Compound & Space group & System & Theory & Result \\
\hline
Bi2SnS4 & R-3m & - & HSE06+D3 & atomic volume 24.4 Å³ per atom \\
(023)-oriented Sc4SbS2 surface & Cmcm & - & r²SCAN+rVV10 & E_vac − EF 3.22 eV \\
(021)-oriented ZrGe2 surface & Cmcm & - & r²SCAN+rVV10 & E_vac − EF 4.73 eV \\
Al(SO4)(OH) & C2/c & - & r2SCAN meta-GGA & bulk modulus B0 90 GPa \\
Ca2Rh2Sb & C2/c & - & r²SCAN, from the Fermi surface & average Drude plasma frequency 2.50 eV \\
(0001)-oriented V5Al2C3 surface & R-3m & - & r2SCAN meta-GGA & surface energy σ 2.42 J m-2 \\
Nd2Rh4In3 & Cmce & neutral vacant indium site (Va_In), indium-rich environment & r2SCAN meta-GGA & E_form 2.26 eV \\
(111)-oriented SrScF5 surface & C2/c & - & r2SCAN meta-GGA & surface energy σ 0.45 J m-2 \\